DFT results

We ran r2SCAN+D3(BJ) on a ScAl5N6(10-10) slab (P31m) (thickness t = 4.8 Å) and found that its surface energy is 2.71 J/m2.
When a USbSe(1 0 0) slab (P4/nmm) (thickness t = 6.1 Å) is calculated with HSE06 (remark: doubtful: it includes the strain energy of another functional's geometry), the surface energy is 0.82 J/m2.
We ran MS1 on a K5H3F2(0 1 0) slab (C2/m) (thickness t = 7.7 Å) (remark: doubtful: it includes the strain energy of another functional's geometry) and found that its surface energy is 0.35 J/m2.
We ran N12 on a MgCd2Se3(0 1 0) slab (Imm2) (thickness t = 19.2 Å) (remark: doubtful: it includes the strain energy of another functional's geometry) and found that its surface energy is 0.25 J/m2.